Within DFT (PBEsol), the (0001) surface of α-quartz GeO2 [P3221] (7.6 Å film) is found to have an E_vac − E_CBM of 5.4 eV.
The (001) surface of LiInO2 [I41/amd] (9.5 Å film) was studied in DFT (PBEsol), where its E_vac − E_CBM equals 4.3 eV.
Within PBE+D3, a two-dimensional structure of PbCdTe2 (lead cadmium telluride) [R3m] (N = 3 layers) (remark: doubtful) is found to have an E_vac − E_CBM of 4.7 eV.
Within DFT (PBE), the (100) surface of NaScZn4N4 [P2/m] (17.3 Å film) is found to have an E_vac − E_CBM of 2.3 eV.
A two-dimensional structure of 1T-HfS2 (N = 4 layers) was studied in HSE06@PBE, where its E_vac − E_CBM equals 4.9 eV.
The (010) face of AlGa2As3 (aluminum gallium arsenide) [Cmc21] (slab thickness = 10.4 Å) was studied in r2SCAN meta-GGA, where its E_vac − E_CBM equals 3.8 eV.
Within revPBE, a two-dimensional structure of S1 Se1 Zr1 [P-3m1] (N = 3 layers) (remark: doubtful) is found to have an E_vac − E_CBM of 5.6 eV.
The (11-20) face of BeSnAs2 (beryllium tin arsenide) [R3m] (slab thickness = 8.0 Å) was studied in SCAN, where its E_vac − E_CBM equals 4.6 eV.
Within HSE06 hybrid DFT, the (001) face of Si-I (6.8 Å slab, dangling bonds saturated with H) is found to have an E_vac − E_CBM of 3.3 eV.
A two-dimensional structure of ordered Sc2Se0.5S2.5 was studied in DFT-LDA (remark: doubtful), where its E_vac − E_CBM equals 5.5 eV.
Within PBE0@PBE, the (010) face of AgTlSe (silver thallium selenide) [Pnma] (slab thickness = 9.2 Å) is found to have an E_vac − E_CBM of 3.2 eV.
Within PBE0@PBE, the (0001) surface of GaAlO3 [R-3] (4.5 Å film) is found to have an E_vac − E_CBM of 2.4 eV.
Within HSE06@PBE, the (010) surface of SnGeO4 [P21/c] (4.7 Å film) is found to have an E_vac − E_CBM of 6.1 eV.
A two-dimensional structure of Bi1 S3 Sb3 Te3 was studied in HSE06@PBE (remark: doubtful), where its E_vac − E_CBM equals 4.0 eV.
A two-dimensional structure of As2 Sb1 Sc3 Se3 Te6 was studied in DFT (PBE) (remark: doubtful), where its E_vac − E_CBM equals 5.1 eV.
Within vdW-DF-C09, the (100) face of ordered Zr0.5Ti0.5O2 [Pmn21] (slab thickness = 7.8 Å) is found to have an E_vac − E_CBM of 3.4 eV.